First-principles data

Ba₂Pd₅Sn₄ (space group Fmmm) | r2SCAN | formation energy: -0.67 eV/atom
Tl2CoCl2F2 (space group C2/m) | r2SCAN+U+rVV10 | formation energy: -1.62 eV/atom